crystal & case & method & remark & stable charge state at the VBM of GaN [e] & stable charge state at the CBM of GaN [e] \\
\hline
F on N's site with added H near the interface of Al2O3 on GaN(0001) & 6.2 Å into the GaN from interface 1, the Ga face, (0001), of GaN against Al2O3 & r2SCAN meta-GGA & one site in one model; shallow levels aren't counted & 3 & 1 \\